Calculated properties

1. Pb2Zn2SeSTe2 (Pm): BLYP theoretical E_g^dir 0.988 eV
2. CoPt2Ni (C2/m): EAM (force field) highest Γ-point phonon frequency of the simulation cell 253.2 cm⁻¹
3. LaAu2ZnGa (I-4m2), on the lattice of SrAu2ZnGa: r2SCAN ρ_0 × λ (∥ c) 19.85 10⁻¹⁶ Ω m²
4. Ba2Zn2OSe2F2 (I4/mmm): PBEsol (remark: without LO-TO splitting) highest Γ-point phonon frequency 341 cm⁻¹